Simulation summary

compound	system	functional	remark	high-temperature end of the ALD window for a scan from 50 to 400 °C [°C]
N₂H₄-based thermal ALD of ruthenium from [Ru(η⁵-2,4-Me2C5H5)2] on Ru(0001)	doses: 10 Pa for 2 s then 100 Pa for 10 s, with 5 s purges, dmpd: 2,4-dimethylpentadienyl	a mean-field microkinetic model on optB88-vdW//rev-vdW-DF2 (worse than guessing on published processes)	this model missed its lab check; the model has no sink for the precursor's carbon, so any that stays limits growth; no sign that the precursor is stable	400